Calculated properties

According to DD-PBE0 on HSE06 geometries, O(C)-N(C) in 4H-SiC (4H polytype, charge 0, spin 1/2, on the hexagonal site of C and the quasi-cubic site of C, about Cs symmetry, nucleus: C with 4 Si at 1.89 to 1.91 Å, 3.4 Å from the atom with the most spin) (remark: this charge is never the stable one) has an isotropic ¹³C hyperfine coupling constant of 13.4 MHz, a b(¹³C) (where A∥ = a + 2b) of 0.35 MHz and an integrated spin magnetization in the atom's Voronoi volume of 0.003 electrons. According to HSE06, a F(C) center in C in #227 (charge +2, spin 1/2, about C3v symmetry, nucleus: C with 4 C at 1.47 to 1.57 Å, 1.47 Å from the atom with the most spin, mean of 3 alike) has an isotropic ¹³C hyperfine coupling constant of -10.4 MHz, a b(¹³C) (where A∥ = a + 2b) of 1.12 MHz, an integrated spin magnetization in the atom's Voronoi volume of 0.000 electrons, a site-projected net spin of s character (PAW sphere) of -0.002 electrons and a Np↑ − Np↓ in the atom's PAW sphere of -0.008 electrons.